Calculated properties

r²SCAN+D3(BJ)-ATM predicts that a Na_Ca center in LiCa3SbO6 (space group R-3c, no. 167) (on 1 of 12 sublattice sites) has a substitution energy E_sub of 5.14 eV.
PBEsol predicts that Cl substituting for F (2-fold site) in LiTl4F5 (space group I4/m) (1 in 15) has a substitution energy E_sub of 2.38 eV.
PET-OMat-S (machine-learned potential) gives a Eu_Sr center in SrCaN4 (space group C2, no. 5) (on 1 of 4 sublattice sites) a substitution energy E_sub of -0.45 eV.
PBEsol predicts that Sr substituting for Ba in Ba2IrGaN (space group P4/mmm) (1 in 12) has a substitution energy E_sub of -0.01 eV.
LDA gives Te substituting for At in PbAt2 (space group C2/m) (1 in 24) a substitution energy E_sub of 1.44 eV.
HSE06 gives an In_Pd center in PdAu3Ag5Sn3 (space group P3m1, no. 156) (on 1 of 4 sublattice sites) (remark: doubtful) a substitution energy E_sub of 0.46 eV.
r2SCAN predicts that an As_Ge center in Pd7InGe2 (space group Fmmm, no. 69) (on 1 of 6 sublattice sites) has a substitution energy E_sub of 0.22 eV.
PET-OMat-S+D3(BJ) (machine-learned potential) predicts that a Ge_Al center in AlF3 (space group Pm-3m, no. 221) (on 1 of 16 sublattice sites) has a substitution energy E_sub of 6.85 eV.